First-principles data

Within r2SCAN, AgPd2La3 (space group R-3c) is found to have a volume of 28.6 Å³ per atom.
Ir2Ru (space group Immm) was studied in MACE-MPA-0 (machine-learned potential), where its volume equals 14.3 Å³ per atom.